Simulation summary

r²SCAN+rVV10 shifted to the HSE06 gap run on C10H13O11Pr [P-1, triclinic] finished: refractive index at long wavelengths = 1.71, electronic permittivity = 2.94, refractive index at 589 nm = 1.75, birefringence at long wavelengths = 0.244, birefringence at 589 nm = 0.288, Abbe number = 24
r²SCAN shifted to the HSE06 gap + SOC run on Cs2CdI2Cl2 [I4/mmm, tetragonal] finished: refractive index at long wavelengths = 1.84, electronic permittivity = 3.40, refractive index at 589 nm = 1.90, birefringence at long wavelengths = 0.086, birefringence at 589 nm = 0.112, Abbe number = 21